Simulation summary

Crystal	Symmetry	Case	Method	Remark	Result
alpha-Al2O3	R-3c	H on O's site	r²SCAN	this charge state isn't settled	minimum H–Al interatomic distance in charge state -2 1.61 Å; displacement of H from the lattice site in charge state -2 1.23 Å
O-site vacancy in amorphous quaternary In–Ga–Zn–O, In:Ga:Zn = 1:3:2	-	168-atom sample no. 6	HSE06 (relaxed in HSE06)	a learned potential made the glass; not checked against measurements; the RPA puts such levels lower in energy	defect level +2/0 below EC (positive = below the CBM), with each charge state at its minimum-energy site 0.15 eV
the reaction cyclo[CH(O)CHCHCHCH]* → CHCHCHCHCHO* on Co(0001)	-	-	harmonic transition-state theory on optB88-vdW//rev-vdW-DF2	the same calculation in rev-vdW-DF2 missed its lab check on barriers	base-10 logarithm of the forward reaction rate constant in s⁻¹ at 200 °C 8.4; base-10 logarithm of the forward reaction rate constant in s⁻¹ at 300 °C 9.2; base-10 logarithm of the forward reaction rate constant in s⁻¹ at 400 °C 9.7; base-10 logarithm of the reverse reaction rate constant in s⁻¹ at 300 °C 6.5
amorphous Ga-Zn oxide (Ga:Zn = 2:1)	-	O atom (of a hydroxyl; neighbours Zn at 1.94 Å (which has 4 O), Zn at 2.03 Å (3 O), Zn at 2.10 Å (4 O); H at 0.984 Å; 0.98 Å from the defect) at interstitial H (charge -1; as a hydroxyl; nearest metals Zn at 2.6 Å, Zn at 2.6 Å, Zn at 2.6 Å, Zn at 2.7 Å and Zn at 2.7 Å)	HSE06 ΔSCF on r2SCAN geometries	a learned potential made the glass; metals trap two of the electrons, and in HSE06 such forms are almost never as stable as charge +1; includes a lasting rearrangement of the glass; without the cell's charged background, about 0.2 eV higher per unit of positive charge	ΔEB(O 1s) with respect to the pristine-film O average 0.51 eV
amorphous In-Zn mixed oxide with a molar In-to-Zn ratio of 2:1	-	O atom (bonded to 3 In and 1 Zn; 2.79 Å from the defect) at interstitial H (charge +1; as a hydroxyl; nearest metals In at 2.6 Å, Zn at 2.6 Å, In at 2.7 Å, In at 3.1 Å and In at 3.2 Å)	LAK on r2SCAN geometries	such values missed their lab check; a learned potential made the glass; includes a lasting rearrangement of the glass	C_Q(¹⁷O) -3.48 MHz
elementary step CH3C(O)CHC(CH2)O* → CH3C(O)CHCCH2* + O* on the Si-terminated (011) surface of PtSi (axes b < a < c)	-	-	harmonic transition-state theory on optB88-vdW//rev-vdW-DF2	the same calculation in rev-vdW-DF2 missed its lab check on barriers	base-10 logarithm of the forward reaction rate constant in s⁻¹ at 200 °C 0.0; base-10 logarithm of the forward reaction rate constant in s⁻¹ at 300 °C 2.5; base-10 logarithm of the forward reaction rate constant in s⁻¹ at 400 °C 4.2
Nb6Zn7	No. 166	r2SCAN structure	r2SCAN + Boltzmann transport with a constant mean free path	this method missed its lab check; the bands' parts of the mean Hall coefficient nearly cancel, so unequal scattering could change even its sign	weak-field ordinary Hall coefficient at 295 K with the magnetic field along the a axis 5.76 ×10⁻¹⁰ m³/C; weak-field ordinary Hall constant at 295 K for a c-axis field (positive if hole-like) -29.8 ×10⁻¹⁰ m³/C; directionally averaged low-field Hall coefficient R0 at T = 295 K -6.09 ×10⁻¹⁰ m³/C
rutile TiO2 with 2 Zn for Ti and 4 Ta for Ti in 12 formula units	-	lowest arrangement found, stress-free, space group Cmm2, the ideal rutile cell's axes a ≤ b	PBEsol on r2SCAN+rVV10 geometries	not checked against measurements	average Born effective charge of Ta along the a axis 7.72 e; mean tantalum dynamical effective charge along the b axis 7.72 e; site-averaged BEC of Ta along c 7.77 e; average Born effective charge of Ti along the a axis 5.84 e; mean titanium dynamical effective charge along the b axis 5.84 e; site-averaged BEC of Ti along c 6.54 e